[HSEsol] orthorhombic MgCd3Se2Te2 in Cmm2, cadmium-site antimony (SbCd) (site 1 of 2), 1 in every 12 substituted: theoretical largest spacing between adjacent energy levels near the Fermi level = 0.947 eV, theoretical energy separation between the highest filled and lowest empty states = 0.591 eV, total magnetic moment per cell = 1 μ_B, largest atomic spin magnetic moment = 0.337 μ_B
[vdW-DF2] K2VBr6 in C2/m, (001) surface, 11.8 Å film: largest atomic spin magnetic moment = 1.274 μ_B
[r2SCAN meta-GGA] Sr3InGaSn2 in Imm2: density of electronic states g(E) within roughly 0.4 eV on either side of the Fermi level = 0.291 states/eV per atom
[rMS-RPBEl] monoclinic rubidium palladium mercury chloride Rb2PdHg2Cl8 in C2/m, neutral mercury antisite on the rubidium site (HgRb), 26-atom cell, μ_i = μ_i(pure element) (remark: doubtful: it includes the strain energy of another functional's geometry): ΔE_f = 4.3 eV
[r²SCAN+D3(BJ)-ATM] rhombohedral Ti2Pd2Sn intermetallic in R-3m, (0001) face, 9.5 Å slab: theoretical band gap E_g = 0.0 eV
[DFT (PBEsol)] monoclinic indium aluminum antimonide InAlSb2 in Cm (remark: doubtful): mean magnitude of the group velocity on the Fermi surface = 8.741 10⁵ m/s
[DFT (PBEsol)] monoclinic Hf2ZrNiPd3As4 in Cm: maximum zone-centre phonon frequency ω_max of the modelled cell = 248.1 cm-1, ΔH_mix relative to Hf2ZrNi4As4 (I-42m) and Hf2ZrPd4As4 (I-42m) = 2.855 meV atom⁻¹
[HSE06 hybrid DFT] monoclinic strontium hafnium tin oxide Sr2HfSnO6 in P2_1/c, hafnium-site zirconium (ZrHf), 1 in every 4 substituted (remark: doubtful: it includes the strain energy of another functional's geometry): ΔE_sub = 0.4 eV
[HISS] half-Heusler VRuSb: theoretical band gap E_g = 1.4 eV
[HSE06 hybrid DFT] tetragonal NbIr5Ga4 intermetallic in P4/mmm: theoretical band gap E_g = 0.0 eV
[HSE06 hybrid DFT] tetragonal Co2Pt3Ni intermetallic in P4/mmm: density of electronic states g(E) within roughly 0.4 eV on either side of the Fermi level = 0.354 states/eV per atom, spin polarisation of the electronic states near the Fermi level = -41.23 %, largest atomic spin magnetic moment = 2.495 μ_B
[r2SCAN meta-GGA] orthorhombic Ag3TeSe4 in Pmn2_1: theoretical band gap E_g = 0.0 eV
[r2SCAN meta-GGA] tetragonal Ti4Fe3Ir intermetallic in P4/mmm (remark: doubtful): unit-cell edge length a = 2.997 angstrom, c-axis lattice parameter = 12.12 angstrom, theoretical density = 8.408 g/cc, average nearest-neighbor distance = 2.573 angstrom, mean bond length at the Ir site for 14-fold coordination = 2.826 angstrom
[PET-OMAD-S (machine-learned potential)] Ca2Rh6B in Fm-3m, neutral B vacancy, 36-atom cell, from the pure elements: ΔE_f = 2.7 eV
[r2SCAN meta-GGA] orthorhombic NbMo3S4Se4 in Pmm2, neutral molybdenum-site vacancy (VMo) (site 1 of 3), 24-atom cell, μ_i = μ_i(pure element) (remark: doubtful: it includes the strain energy of another functional's geometry): ΔE_f = 6.0 eV
[DFT (PBEsol)] La2RhPt3Si4 in C222, Sc substituting for La, 1 in 6: ΔE_sub = 0.8 eV